Calculated properties

| Compound | Symmetry | Case | Method | Remark | Result |
|---|---|---|---|---|---|
| (100)-oriented HfF4 surface | - | ligand transfer F* + TiCl4 → Cl* + TiFCl3, which hands Cl to a top Hf atom (originally bonded to 6 F), 1.52 nm² cell | ωB97M-V//r2SCAN+rVV10 | r2SCAN+rVV10 missed its lab check on barriers; a higher saddle may lie on the way; a lower path may exist; the saddle may be that of another motion | activation barrier relative to the adsorbed state 0.40 eV; transition-state energy relative to the separated reactants -0.63 eV; reverse barrier height referenced to the adsorbed products 0.08 eV; overall activation barrier including product desorption (maximum energy increase from any state to a subsequent one) 1.01 eV |
| CH2OH* dissociation into CH2* and OH* on Mo(321) | - | - | optB88-vdW//rev-vdW-DF2 | not checked against measurements | ΔrE for separately adsorbed species -1.76 eV |
| amorphous HfO2 with 6.7 OH/nm² | - | reaction O-[C5H13O2Si]* + Hf(NMe2)4 → O-Hf(NMe2)3* + [C5H13O2Si]NMe2* (Hf(NMe2)4 = tetrakis(dimethylamido)hafnium) at a full inhibitor layer of trimethoxy(propyl)silane (bound by Si(nPr)(OMe)3 + H* → SiC5H13O2* + CH4O; 2.5 per nm²), 1.19 nm² cell, gas at 10 Pa | transition-state theory on HSE06-D3(BJ)//r2SCAN+rVV10 | not checked against measurements; from a constrained structure, not a true saddle; one patch of a glass that a learned potential made; with estimated vibrations | log10 of the rate constant from the adsorbed state in s⁻¹ at 250 °C -28.7 |
| gaseous tetrakis(ethylmethylamido)titanium (Ti(NEtMe)4) | - | C atom (bonded to 2 H, N and C; one of 4 alike), isolated molecule | HSE06 ΔSCF on r2SCAN+rVV10 geometries | - | C 1s photoelectron peak position on a vacuum-referenced binding-energy scale calibrated with one experimental line 290.80 eV; C 1s core-level shift with respect to C bound to 4 H atoms in gaseous CH4 -0.04 eV |
| clean TiN(100) surface | - | reaction Ru(EtCp)2 → C14H17Ru* + H* (by C-H scission, on the surface's metal atoms; Ru(EtCp)2 = bis(ethylcyclopentadienyl)ruthenium) at a full inhibitor layer of butyltrihydroxysilane (bound by Si(nBu)(OH)3 → SiC4H11O3* + ½ H2; 5.6 per nm²), 1.78 nm² cell, gas at 10 Pa | transition-state theory on optB88-vdW//r2SCAN+rVV10 | not checked against measurements; a surface atom is drawn up, over an unknown barrier; from a constrained structure, not a true saddle; its electronic state is in doubt; the final products' energy is unknown; with estimated vibrations | log10(net TOF / s⁻¹) at 150 °C, without competing reactions -98.0; log10(net TOF / s⁻¹) at 250 °C, without competing reactions -79.5; log10(net TOF / s⁻¹) at 350 °C, without competing reactions -66.8 |
| La2O3 on HfO2 (both amorphous) | - | Hf atom (bonded to 8 O at 2.11 to 2.49 Å; 4.4 Å into the amorphous HfO2 from the interface) in a stack | HSE | one small model of the interface | q_Hf (IAO, ground state) 1.58 e |
| amorphous Ta2O5 with 4.7 OH/nm² | - | reaction O-H* + Ru(C6H6)(chd) → O-Ru(C6H6)(chd·H)* (Ru(C6H6)(chd) = (benzene)(1,3-cyclohexadiene)ruthenium), 1.27 nm² cell, gas at 10 Pa | transition-state theory on ωB97M-V//r2SCAN+rVV10 | r2SCAN+rVV10 missed its lab check on sticking probabilities; a lower path may exist; one patch of a glass that a learned potential made; the path runs on past a lower product; the product can fall back, so it assumes a further step that takes 1 s; the slab has a lower form | log10(net TOF / s⁻¹) at 150 °C, without competing reactions -6.5; log10(net TOF / s⁻¹) at 250 °C, without competing reactions -7.4; log10(net TOF / s⁻¹) at 350 °C, without competing reactions -8.6; log10(net TOF / s⁻¹) at 450 °C, without competing reactions -9.4 |
| cubic Sc2O3 | Ia-3 | interstitial Li, in the lowest form on its migration path | GGA-PBEsol | a rival form or path lies close; not checked against measurements | ΔV_rel (q = +1, EF = EV) 4.7 Å³; relaxation volume of the defect with charge +1, electron chemical potential at the CBM 5.7 Å³ |
| CCC/t-WSi2(112) (Si-terminated) | - | - | rev-vdW-DF2 | the surface itself rearranges | net Bader charge of the adsorbate -2.46 e; work function change upon adsorption at one adsorbate per 1.24 nm² -0.06 eV; wavenumber of the stiffest harmonic adsorbate mode 1891 cm-1 |
| Th segregated at the Σ3 (112)[1-10] symmetric tilt grain boundary in fcc Ir | - | most stable site, one solute atom per 0.72 nm² | r²SCAN | - | smallest Th-Ir spacing around the Th solute 2.72 Å; QTAIM charge of the Th solute 1.82 e; Voronoi volume of the Th solute 17.8 Å³ |
| scandium trialuminide | Pm-3m, cubic | isolated 4.01 nm thick (111) slab, 17 atomic layers, 300 K, current along [10-1] | RPBE on rescaled r2SCAN geometries | not checked against measurements | ballistic conductance per unit width at E − EF = -0.2 eV 22.4 G₀/nm; ballistic conductance per unit width at E − EF = -0.1 eV 21.4 G₀/nm; ballistic conductance per unit width at E − EF = +0.1 eV 19.8 G₀/nm; ballistic conductance per unit width at E − EF = +0.2 eV 19.8 G₀/nm |
| β-Ga2O3 (C2/m) containing Mo_Ga defects at 9.5×10²⁰ cm⁻³ (2.5% of all Ga sites) | - | periodic array of neutral dopants, site beside 6 O, at the undoped r2SCAN lattice, no spin-orbit coupling | TASK on r2SCAN geometries | not checked against measurements | Mo-projected weight of the conduction-band edge 0.5 %; minority-minus-majority spin splitting of the conduction band minimum (CBM) 0.026 eV |
| dissociative electron attachment to gas-phase GeCl2I yielding GeClI⁻ + Cl | - | - | ωB97M-V//ωB97X-D3(BJ) | not checked against measurements | thermodynamic threshold energy at 0 K 0.38 eV |
| gas-phase reaction TaCl(NH2)4 → TaCl(NH2)3 + NH2 | - | - | a collision-limit estimate on PBE0-D3(BJ) | not checked against measurements | upper bound on log10(k∞/s⁻¹) at 200 °C -19.3; upper bound on log10(k∞/s⁻¹) at 300 °C -12.6; upper bound on log10(k∞/s⁻¹) at 400 °C -7.9 |
| reaction CoH(tmeda)Cl* → Co(tmeda)Cl* + H* on Al/Co-terminated CoAl(110) | - | tmeda: tetramethylethylenediamine | RPBE//rev-vdW-DF2 | this method puts whole depositions too far uphill; the program warned about an electronic state | ΔrE for separately adsorbed species 0.01 eV |
| wz-GaN:Ca,Si with 4.17% Ca and 4.17% Si as percentages of all cation sites | - | stress-free, one quasi-random Ga44Ca2Si2N48 cell | LDA | not checked against measurements | cell length a 3.164 Å; c 5.153 Å |
| gas-phase protonolysis TS for SiHCl3 + HCl → SiCl4 + H2 | - | singlet path | ωB97X-D3(BJ) | - | imaginary frequency magnitude 980 cm-1; Si–H distance for the extra bond between the two reactants 1.80 Å; Si-H Mayer bond order (extra bond between the reactants) 0.21; sum of Hirshfeld atomic charges Σq over the fragment from reactant 1 0.09 e |
| Si(100)-(2×1), with one H on each dimer atom, then modified (added HCl: 3.4 per nm²) | - | recoil ejection of Cl from the surface, kick along the outward normal to the Cl atom, which has 1 Cl-Si bond to the surface and is outermost, 1.18 nm² cell at 0 K | r2SCAN molecular dynamics | this method missed its lab check on differences between elements' cohesive energies; from the kinematics of one elastic head-on hit from behind, so not a sputtering threshold | kinematic minimum of the He ion energy for producing the threshold recoil 12.7 eV; kinematic minimum of the Ne ion energy for producing the threshold recoil 5.02 eV; kinematic minimum of the Ar ion energy for producing the threshold recoil 4.66 eV; kinematic minimum of the Kr ion energy for producing the threshold recoil 5.56 eV; kinematic minimum of the Xe ion energy for producing the threshold recoil 6.94 eV; min. e-beam energy for threshold recoil 70.2 keV |
| otherwise clean Si(001)-2×1 with one Sn atom in the nearest top site of the same kind that isn't bonded to the site | - | reaction Cl* + H* → HCl(g) (recombinative desorption) at the two atoms of one dimer (Si-Cl and Si-H), 2.36 nm² cell | r2SCAN+rVV10 | - | difference in zero-point energy between the separated products and the reactant state (products minus reactant) -0.08 eV |
| gas-phase dissociative ionization e⁻ + Me2SO2 → CH3SO2CH2⁺ (rearranged) + H + 2 e⁻ | - | parent molecule: dimethyl sulfone | PBE0-D3(BJ)//ωB97X-D3(BJ) | not checked against measurements | thermodynamic threshold energy at 0 K 11.90 eV |
| the reaction BHF* → BF* + H* on Rh(211) | - | - | rev-vdW-DF2 | the saddle is mainly another motion than the bond's breaking | length of the breaking B-H bond in the transition state 1.23 Å; absolute value of the transition-state imaginary frequency, frozen slab 166 cm-1; net adsorbate charge at the transition state from Bader analysis 0.05 e; zero-point energy correction to the forward activation energy -0.02 eV |
| copper | Fm-3m, cubic | interstitial hydrogen at an extrinsic stacking fault (ESF) on the (111) plane | RPBE on r2SCAN geometries | not checked against measurements | segregation energy at the lowest-energy site in the fault (negative = bound) -0.024 eV |
| gas-phase EI fragmentation ZrCl4(CO) + e⁻ → [ZrCl3(CO)]⁺ + Cl + 2e⁻ | - | - | ωB97M-V//ωB97X-D3(BJ) | not checked against measurements | thermodynamic threshold energy at 0 K 11.76 eV |
| β-Si3N4(0001) with 6.0 NH2 and 6.0 NH per nm² | - | etch step (*N)2(*NH)SiF + HF(g) → (*N)2SiF2···*NH2 (HF adding across the Si-N back bond (to *NH); biaxially strained by -4%), 1.38 nm² cell | HSE06-D3(BJ)//r2SCAN+rVV10 | - | calculated E_gap (thin slab, incl. surface states, before reaction) 4.19 eV; energy of the highest occupied state of the initial slab, referenced to vacuum -4.89 eV; lowest unoccupied orbital energy of the initial slab on the absolute vacuum scale -0.70 eV; calculated electronic band gap of the thin slab in the transition structure, with surface states included 4.40 eV; calculated thin-slab energy gap with the products still on the surface, taking surface states into account 4.24 eV |
| cyclo[CCHCHCHCH] adsorbed on Si-terminated C54-TiSi2(111) precovered with 8.8 Si per nm² | - | 1.36 nm² cell | rev-vdW-DF2 | this method missed its lab check on clean surfaces; the surface itself rearranges | E_ads − E_ads(clean surface), positive if weaker 0.31 eV |
| gas-phase reaction Pb(OiPr)2 → PbH(OiPr) + Me2CO | - | - | PBE0-D3(BJ) | not checked against measurements; the saddle lies below the separated products | one-step activation enthalpy at 298 K 89.8 kJ/mol; Δ‡S (one step, 298 K, 1 bar) -9 J/(mol K) |
| LiLaBi2 | P4/nmm | r2SCAN structure | r2SCAN + Boltzmann transport with a constant mean free path | this method missed its lab check; without dispersion, so weakly bound layers or chains may lie too far apart; the bands' parts of the mean Hall coefficient nearly cancel, so unequal scattering could change even its sign; so anisotropic that a polycrystal's value can lie far from the mean | ordinary Hall coefficient for B ∥ a and ωcτ ≪ 1 at 295 K (RH < 0 for electrons) -3.51 ×10⁻¹⁰ m³/C; 295 K low-field ordinary Hall coefficient (B along c, electrons negative, holes positive) 5.08 ×10⁻¹⁰ m³/C; 295 K ordinary Hall coeff. (low field, avg. over directions, − for electrons, + for holes) -0.648 ×10⁻¹⁰ m³/C |
| Al replacing Cu at the (211) twin in θ CuAl2 | - | one antisite atom per 0.74 nm² | GGA-PBEsol | not checked against measurements | E_seg,min (from a substitutional site in bulk CuAl2, negative if bound) -0.38 eV |
| gas-phase EI fragmentation pathway CF3CH2OCF2CHF2 + e⁻ → [CF3CH2OCF2]⁺ + CHF2 + 2e⁻ | - | parent molecule: 1,1,2,2-tetrafluoroethyl 2,2,2-trifluoroethyl ether | B2GP-PLYP-D3(BJ)//ωB97X-D3(BJ) | this method's mean absolute error is over its lab check's limit | thermodynamic threshold energy at 0 K 11.49 eV |
| amorphous InGaZnO4 with 6.9 OH groups/nm² | - | F atom (bonded to Mo, and to In of the surface; one of 2 alike) of intact adsorbed MoF6, coverage 0.86 per nm² | PBEsol ΔSCF on r2SCAN+rVV10 geometries | not checked against measurements; one small patch, and a learned potential made the glass; the surface is metastable, as it has a lower form; at best metastable, as a reacted form is lower; a bond of the surface opens | F 1s binding energy shift relative to F bonded to Mo in gas-phase MoF6 -3.79 eV |
| amorphous SiO2 with 4.1 OH/nm² | - | reaction [C2H3O2]* + Mo(C6H6)2 → [C2H3O2]Mo(C6H6)* + C6H6 at a full inhibitor layer of acetic acid (bound by AcOH + OH* → C2H3O2* + H2O; 3.4 per nm²), less one molecule per cell,, 1.45 nm² cell | HSE06-D3(BJ)//r2SCAN+rVV10 | not checked against measurements; a structure isn't fully relaxed; one patch of a glass that a learned potential made; the slab has a lower form | reaction energy from the separated reactants to the separated products 1.51 eV |
| clean Ru(0001) | - | reaction [S]* + Hf(NMe2)4 → NMe2* + [S]Hf(NMe2)3* (Hf(NMe2)4 = tetrakis(dimethylamido)hafnium) at a full inhibitor layer of benzenethiol (bound by PhSH → C6H5* + S* + ½ H2; 1.9 per nm²), 1.57 nm² cell | optB88-vdW//r2SCAN+rVV10 | not checked against measurements | final-state energy with products adsorbed, relative to reactants at infinite separation 0.40 eV; reaction energy from the separated reactants to the separated products 3.48 eV |